Calculated properties

Task: estimate the r2SCAN meta-GGA result for titanium replacing scandium (site 1 of 2) in AlScN$_2$ (space group P$\bar{3}$m1) (1 in every 12 substituted).
Answer: substitution energy 0.22 eV

Q: What does PBE+D3(BJ) give for Cd substituting for Ga in GaIn2P2As (space group P3m1) (1 in 4)?
A: The substitution energy is 1.17 eV.

Task: estimate the optB88-vdW result for zinc replacing boron in InBP$_2$ (space group P$\bar{4}$m2) (1 in every 8 substituted) (remark: doubtful: it includes the strain energy of another functional's geometry).
Answer: substitution energy -1.23 eV

Q: What does r2SCAN meta-GGA give for vanadium replacing tantalum in TaP (space group I4$_1$md) (1 in every 18 substituted)?
A: The substitution energy is 0.52 eV.

Task: estimate the DFT (PBEsol) result for oxygen replacing nitrogen (next to 2 In and 4 Sc) in InSc$_2$YN$_4$ (space group P4/mmm) (1 in every 16 substituted) (remark: doubtful).
Answer: substitution energy -2.86 eV

Q: What does PET-MAD-S 1.6 (machine-learned potential) give for cadmium replacing zinc in Zn$_4$Li$_4$As$_3$P (space group P$\bar{4}$3m) (1 in every 8 substituted)?
A: The substitution energy is 0.32 eV.

Task: estimate the AM05 result for lead replacing gallium (site 1 of 2) in defect chalcopyrite Ga$_2$ZnTe$_4$ (1 in every 10 substituted) (remark: doubtful: it includes the strain energy of another functional's geometry).
Answer: substitution energy 1.07 eV

Q: What does MACE-MPA-0 (machine-learned potential) give for gold replacing aluminum in L12 Al$_3$Ta (1 in every 24 substituted)?
A: The substitution energy is -1.19 eV.

Task: estimate the DFT (PBEsol) result for scandium replacing calcium in CdCaLi$_4$Ge$_2$ (space group R$\bar{3}$m) (1 in every 4 substituted) (remark: doubtful: it includes the strain energy of another functional's geometry).
Answer: substitution energy 0.04 eV

Q: What does DFT-LDA give for Mg substituting for Si (site 6 of 8) in GeSi4 (space group Cm) (1 in 24) (remark: doubtful: it includes the strain energy of another functional's geometry)?
A: The substitution energy is 2.06 eV.

Task: estimate the DFT-LDA result for arsenic replacing tellurium (3-fold site) in GeBi$_2$Te$_4$ (space group R$\bar{3}$m) (1 in every 16 substituted) (remark: doubtful: it includes the strain energy of another functional's geometry).
Answer: substitution energy 0.73 eV

Q: What does DFT (PBEsol) give for antimony replacing tantalum in WTaN$_2$ (space group Pmm2) (1 in every 8 substituted)?
A: The substitution energy is 5.26 eV.

Q: What does DFT (PBE) give for iron replacing cobalt in Ga$_5$CoY (space group P4/mmm) (1 in every 4 substituted)?
A: The substitution energy is 0.36 eV.

Q: What does DFT (PBEsol) give for yttrium replacing hafnium in NbHfC$_2$ (space group P4/mmm) (1 in every 8 substituted)?
A: The substitution energy is 1.86 eV.

Q: What does DFT (PBEsol) give for indium replacing gallium (site 2 of 2) in AlGa$_2$As$_3$ (space group P6$_3$mc) (1 in every 12 substituted)?
A: The substitution energy is 0.29 eV.

Q: What does r2SCAN+D3(BJ)-ATM give for phosphorus replacing sulfur (site 1 of 3) in W$_4$Se$_5$S$_3$ (space group Cm) (1 in every 6 substituted) (remark: doubtful: it includes the strain energy of another functional's geometry)?
A: The substitution energy is 1.90 eV.